[HSE06 + SOC] Cd2SnGeAs4 in I-4: intrinsic carrier concentration at 300 K = 4.5e+14 per cm³, intrinsic carrier concentration at 600 K = 8e+16 per cm³, intrinsic carrier concentration at 900 K = 6.4e+17 per cm³
[r2SCAN + SOC] cubic calcium boride in #221 (remark: The undoped crystal's own electrons and holes change the coefficient by 10 μV/K or more up to 10²⁰ per cm³ at 300 K, up to 10²⁰ at 600 K and up to 10²⁰ at 900 K, and the second set's often at heavier doping and lower temperature too. Those values hang on the overlap, and on giving electrons and holes the same relaxation time. r2SCAN can close a real gap. HSE06 gives these bands a gap of 0.37 eV): undoped Seebeck coefficient at 300 K in the density-of-states scattering model = -30 μV K⁻¹, undoped Seebeck coefficient at 600 K in the density-of-states scattering model = -37 μV K⁻¹, undoped Seebeck coefficient at 900 K in the density-of-states scattering model = -46 μV K⁻¹
[r2SCAN+U] rhombohedral NiAl₂GeO₆ in #146: per-axis rms displacement of Ni atoms from equilibrium at 298 K = 0.057 angstrom, per-axis rms displacement of Al atoms from equilibrium at 298 K = 0.057 angstrom, per-axis rms displacement of Ge atoms from equilibrium at 298 K = 0.050 angstrom, per-axis rms displacement of O atoms from equilibrium at 298 K = 0.060 angstrom
[HSE06 + SOC] zinc-blende BeS in F-43m, electrons: maximum power factor per unit relaxation time (PF/τ) at 300 K = 8.6 ×10¹⁰ W/(m K² s), maximum power factor per unit relaxation time (PF/τ) at 600 K = 24 ×10¹⁰ W/(m K² s), maximum power factor per unit relaxation time (PF/τ) at 900 K = 43 ×10¹⁰ W/(m K² s)
[r²SCAN] monoclinic Ca₂LaSbO₆ in #14: calculated band gap = 4.3 eV
[HSE06 + SOC] triclinic C₂H₃KN₈O₂ in #2, holes in the valence band (remark: The holes are so heavy that they may hop rather than move in bands, which the calculation assumes): Seebeck coefficient S at T = 600 K and doping concentration 1e+18 cm⁻³ = 742 μV K⁻¹, Seebeck coefficient S at T = 600 K and doping concentration 1e+19 cm⁻³ = 543 μV K⁻¹, Seebeck coefficient S at T = 600 K and doping concentration 1e+20 cm⁻³ = 345 μV K⁻¹, Seebeck coefficient S at T = 600 K and doping concentration 1e+21 cm⁻³ = 144 μV K⁻¹
[r²SCAN] RhPO4 in Imma: specific heat at constant volume at 298 K = 0.480 J/g·K
[r²SCAN] trigonal PbB₂O₃F₂ in #157: energy above hull (E_hull) = 0.0 meV atom⁻¹, cohesive energy per atom = 5.78 eV atom⁻¹, mass density = 6.24 g/cm3, heat of formation with spin-orbit effects included = -2.551 eV atom⁻¹
[HSE06 + SOC] CaZnAsF in P4/nmm, holes: Seebeck coefficient S at T = 300 K and doping concentration 1e+18 cm⁻³ = 566 μV K⁻¹, Seebeck coefficient S at T = 300 K and doping concentration 1e+19 cm⁻³ = 372 μV K⁻¹, Seebeck coefficient S at T = 300 K and doping concentration 1e+20 cm⁻³ = 211 μV K⁻¹, Seebeck coefficient S at T = 300 K and doping concentration 1e+21 cm⁻³ = 64 μV K⁻¹
[r²SCAN] trigonal CaInGaF₆ in #149: longitudinal piezoelectric e constant maximised over direction = 0.62 C m⁻², largest longitudinal piezoelectric charge coefficient = 44.6 pC/N, maximum piezoelectric strain constant in shear = 92.1 pC/N, absolute value of the hydrostatic piezoelectric charge coefficient = 0.0 pC/N, maximum longitudinal piezoelectric voltage coefficient g33* = 298 mV m/N, square of the maximum thickness-mode electromechanical coupling factor = 5.6 %
[r²SCAN] hexagonal Ti₃GeN₂ in #194: ħω_p,a = 3.7 eV, c-axis plasma frequency = 3.5 eV
[r²SCAN] chalcopyrite zinc germanium diarsenide (remark: signs depend on the cell's orientation): piezoelectric stress coefficient e14 = -0.10 C m⁻², piezoelectric stress coefficient e36 = -0.17 C m⁻²